Calculated properties

Formula & Symmetry & Theory & Result \\
\hline
SrAu2In6 & P4/mmm & r2SCAN & spectral width of the hyperbolic regime 0.00 eV; mean imaginary part of the interband dielectric function from 800 to 2500 nm 69 \\
ZrTa4Nb5 & P4/mmm & r2SCAN & reflectance at a wavelength of 450 nm 48 %; reflectance at a wavelength of 550 nm 44 %; reflectance at a wavelength of 633 nm 58 %; reflectance at a wavelength of 650 nm 60 % \\
Cd4HgS5 & R3m, rhombohedral & r2SCAN+rVV10 & average Hg Bader charge 0.59 e; average Cd Bader charge 0.93 e; average S Bader charge -0.86 e \\
Ir4TiSc3 & P4/mmm, tetragonal & r2SCAN & unscreened free-carrier plasma energy ħω_p 4.52 eV; minimum unscreened plasma energy over polarizations 3.24 eV; ħω of the lowest plasmon 13.21 eV; LSPR quality factor −ε′/ε″ (λ = 633 nm) 0.12; total solar absorptance of an opaque surface 41 %; visible light transmittance of a 10 nm film 28 % \\
C14H12CuN4O4 & P2_1/c, monoclinic & HSE06 & computed band-gap energy 3.9 eV \\
SnCeLi2Br8 & P-1, triclinic & r2SCAN+rVV10 & number of electrons in occupied 4p states per Br atom 5.4; Br 4p-band center vs. VBM (occupied states) -2.18 eV \\
Pb2CdO2ICl & Cm & r2SCAN+rVV10 & computed smallest valence-to-conduction band separation at the same k-point 2.66 eV; computed band gap including spin-orbit coupling 2.16 eV \\
Y4Ba3Te8 & C2/m, monoclinic & r2SCAN+rVV10 & average Ba Bader charge 1.31 e; average Y Bader charge 1.80 e; average Te Bader charge -1.39 e \\